DFT results

CCHCCO* dissociation into CCHC* and CO* on Ru(10-15) / optB88-vdW//rev-vdW-DF2 (remark: the same calculation in rev-vdW-DF2 missed its lab check) / E_TS − E_IS, with the adsorbed reactant as initial state: 0.36 eV
reaction Rh(acac)(cod)* → Rh(CH3C(O)CHC(CH2)O)(cod)* + H* on Rh(111) precovered with 5.7 NH per nm², 1.57 nm² cell, acac: acetylacetonate, cod: 1,5-cyclooctadiene / optB88-vdW//rev-vdW-DF2 (remark: the same calculation in rev-vdW-DF2 missed its lab check on clean surfaces' barriers) / E_TS − E_IS, with the adsorbed reactant as initial state: 1.63 eV